Calculated properties

bcc Fe in Im-3m, Pd substituting for Fe, 12.5% Pd by DFT-r2SCAN -> lattice constant a 2.907 Å, mean distance from the doped site to its 8 nearest neighbours 2.517 Å, change in volume per atom 4.173 %
Y2CoAl4Ge2, (001) film, about 10 Å thick (on the ordered crystal's own axes) by DFT-PBEsol -> lattice constant a 4.084 Å, mean distance to the nearest neighbour 2.612 Å, height between the outermost atoms 6.892 Å
monoclinic Sr$_2$CrNbO$_6$ in C2/m, F atom occupying an O lattice site (F$_{O}$) (5-fold site), on 1 of 18 sublattice sites by DFT-r2SCAN (remark: not the ground state) -> lattice constant a 9.686 Å, lattice constant b 5.572 Å, lattice constant c 5.588 Å, mean distance from the doped site to its 2 nearest neighbours 2.088 Å, change in volume per atom 0.668 %
orthorhombic CaMg$_2$Ir in Cmcm by DFT-r2SCAN -> lattice constant a 4.247 Å, lattice constant b 10.35 Å, lattice constant c 8.023 Å
trigonal CV$_2$ in P$\bar{3}$m1, Sn atom occupying a vanadium lattice site (Sn$_{V}$), on 1 of 18 sublattice sites by DFT-r2SCAN -> lattice constant a 2.899 Å, lattice constant c 4.561 Å, mean distance from the doped site to its 3 nearest neighbours 2.287 Å, change in volume per atom 2.874 %
MgSc2SnN4 in Pmm2, Hf substituting for Sc (site 1 of 2), 1 in 8 by DFT-r2SCAN -> lattice constant a 3.718 Å, lattice constant b 4.540 Å, lattice constant c 6.386 Å, mean distance from the doped site to its 5 nearest neighbours 2.149 Å, change in volume per atom 1.386 %
Ni2AuZn in P4/mmm, Hg substituting for Zn, 1 in 8 by DFT-PBEsol -> lattice constant a 3.799 Å, lattice constant c 3.564 Å, mean distance from the doped site to its 12 nearest neighbours 2.703 Å, change in volume per atom 1.698 %
rhombohedral WTi$_2$Si$_2$C$_5$ in R3m, N atom occupying a C lattice site (N$_{C}$) (site 3 of 5), on 1 of 20 sublattice sites by DFT-r2SCAN -> lattice constant a 3.170 Å, lattice constant c 40.90 Å, mean distance from the doped site to its 4 nearest neighbours 1.950 Å, change in volume per atom -0.650 %
trigonal Au$_4$In$_3$Sb$_3$ in P3m1, Cd atom occupying an Au lattice site (Cd$_{Au}$) (site 3 of 4), 8.33% Cd-doped by DFT-r2SCAN -> lattice constant a 4.601 Å, lattice constant c 13.35 Å, mean distance from the doped site to its 8 nearest neighbours 2.966 Å, change in volume per atom 1.143 %
Zr2VFe3 in P63/mmc, Ta substituting for V, 1 in 6 by DFT-PBEsol -> lattice constant a 5.034 Å, lattice constant c 7.782 Å, mean distance from the doped site to its 6 nearest neighbours 2.517 Å, change in volume per atom 1.128 %
Hf6Ti6TeS11Se12 in P31m by r²SCAN+D3(BJ) -> lattice constant a 6.243 Å, lattice constant c 24.13 Å
W2MoGe3Si3 in Fmm2, Ga substituting for Si (next to 1 Ge, 4 Mo, 4 Si and 1 W), 1 in 12 by DFT-r2SCAN -> lattice constant a 4.619 Å, lattice constant b 4.618 Å, lattice constant c 24.11 Å, mean distance from the doped site to its 10 nearest neighbours 2.661 Å, change in volume per atom 0.445 %